Task: estimate the PBEsol result for a (100) slab of scandium aluminum germanide (ScAlGe) (C2/m) (t_film = 4.1 Å).
Answer: electron work function 3.64 eV